HSE06+SOC predicts that holes in Mg$_{6}$TiO$_{8}$ (No. 225) has a thermoelectric power at 600 K and a carrier density of 1e+18 cm⁻³ of 849 uV/K, a thermoelectric power at 600 K and a carrier density of 1e+19 cm⁻³ of 651 uV/K, a thermoelectric power at 600 K and a carrier density of 1e+20 cm⁻³ of 452 uV/K and a thermoelectric power at 600 K and a carrier density of 1e+21 cm⁻³ of 254 uV/K.

DFT-r2SCAN predicts that β-ZnMoO$_{4}$ has a vibrational Helmholtz energy A$_{vib}$ at 50 K of 70 meV/atom, a vibrational Helmholtz energy A$_{vib}$ at 100 K of 69 meV/atom, a vibrational Helmholtz energy A$_{vib}$ at 200 K of 60 meV/atom, a vibrational Helmholtz energy A$_{vib}$ at 298 K of 44 meV/atom, a vibrational Helmholtz energy A$_{vib}$ at 600 K of -41 meV/atom and a vibrational Helmholtz energy A$_{vib}$ at 1000 K of -208 meV/atom.

DFT-r2SCAN gives CuAlSeS (Cc) (at 300 K) a cubic-to-harmonic force ratio in percent at classical thermal displacements of 20, a Γ$_{4ph}$ as a percentage of Γ$_{total}$ for heat-carrying phonons of 11 and a wave-like tunneling share of κ$_{L}$ in percent of 2.

DFT-r2SCAN predicts that Li3VO4 (Pnma) has a specific heat c$_{v}$ at 298 K of 1.04 J/g·K.

DFT-r2SCAN gives Sc$_{4}$Hf$_{3}$O$_{12}$ (No. 2) a volume of 11.6 A^3/atom.

DFT-r2SCAN gives Sr$_{2}$FeCrAsO$_{3}$ (No. 129) an average phonon frequency of the Sr atoms of 141 1/cm, an average phonon frequency of the Fe atoms of 194 1/cm, an average phonon frequency of the Cr atoms of 301 1/cm, an average phonon frequency of the As atoms of 170 1/cm and an average phonon frequency of the O atoms of 384 1/cm.

DFT-r2SCAN predicts that Gd$_{2}$ZnO$_{4}$ (No. 12) has a √⟨u_a²⟩ of O at 298 K of 0.077 Å, a root-mean-square displacement of oxygen atoms along b at 298 K of 0.089 Å and a root-mean-square displacement of oxygen along the c axis at 298 K of 0.079 Å.

r²SCAN+U gives MnFe$_{3}$O$_{5}$ (No. 63) (T = 600 K) a lattice heat conductivity of 2.8 W m⁻¹ K⁻¹, an isotopically pure lattice thermal conductivity of 2.8 W m⁻¹ K⁻¹, a lattice contribution to the thermal conductivity with 100 nm grains of 2.6 W m⁻¹ K⁻¹, a lattice thermal diffusivity α$_{L}$ of 0.73 mm²/s, a ρc_v of 3.82 MJ/(m³ K) and an anharmonic phonon linewidth as a percentage of phonon frequency (weighted by heat capacity) of 7.5.